DFT results

## tetragonal Cs2KZrOF5 in I4mm, #107
DFT (LDA) results
mean electron effective mass: 0.48 electron masses

## triclinic C20H17N3O3 in P1, #1
rVV10 results
remark: doubtful
mean electron effective mass: 4.45 electron masses

## monoclinic ordered Sn0.5Ge0.5O2 in Cm, #8
LAK results
mean electron effective mass: 0.24 electron masses

## hexagonal InB2N3 in P6_3/m, #176, under 2 GPa pressure
hybrid DFT (HSE06) results
mean electron effective mass: 0.29 electron masses

## monoclinic C5H8NO3PS in P2_1/c, #14, under 4.5 GPa pressure
rVV10 results
remark: doubtful
mean electron effective mass: 5.86 electron masses

## C4Cl3CoO4Ge in R3, at 1.5 GPa
r²SCAN+D3(BJ) results
mean electron effective mass: 2.02 electron masses

## triclinic ordered Hf0.5Ti0.5MoO5 in P-1, #2
r²SCAN+rVV10 results
mean electron effective mass: 1.21 electron masses

## monoclinic AgCdAlTe3 in Cm, #8, +1.6% (001) biaxial strain
hybrid DFT (HSE06) results
mean electron effective mass: 0.13 electron masses

## CaN6 in Fddd, -3.6% biaxial strain in the (100) plane
LMBJ results
mean electron effective mass: 1.06 electron masses

## monoclinic H3PO4 in Cm, #8, under 4 GPa pressure
DFT (LDA) results
mean electron effective mass: 0.47 electron masses

## orthorhombic Na2SnCl4 in Cmmm, #65, using the Na2SnBr4 cell parameters
DFT (r2SCAN) results
remark: doubtful
mean electron effective mass: 0.80 electron masses

## rhombohedral Al7As4Sb3 in R3, #146
DFT (PBEsol) results
mean electron effective mass: 0.32 electron masses